[r2SCAN+SOC] trigonal Ti3CrAl2C2 (No. 156), vanadium at the Ti position (site 3 of 3), site fraction 1/12: electronic density of states near the Fermi level (within about 0.4 eV) = 0.490 states/eV per atom
[r2SCAN] monoclinic SrVO3(010) slab (No. 11), film 7.9 angstroms in thickness: maximum local spin moment = 0.810 μB